DFT results

- HfF4(100) slab, ligand transfer F* + Ti(NMe2)4 → NMe2* + TiF(NMe2)3, which hands NMe2 to a top Hf atom (originally bonded to 6 F), 1.52 nm² cell: r2SCAN+rVV10 d_N-Hf (new bond, product) 1.98 Å
- amorphous gallium zinc oxide with an atomic Ga:Zn ratio of 5:1, O atom (bonded to 3 Ga; 2.06 Å from the defect) at an O vacancy (charge +2; the missing O was bonded to 3 Ga; nearest metals Ga at 1.8 Å, Ga at 1.9 Å, Ga at 2.6 Å, Ga at 3.2 Å and Ga at 3.3 Å): r²SCAN (remark: such values missed their lab check; a learned potential made the glass; includes a lasting rearrangement of the glass) ¹⁷O NMR quadrupolar coupling parameter C_Q 6.00 MHz, EFG asymmetry parameter η 0.40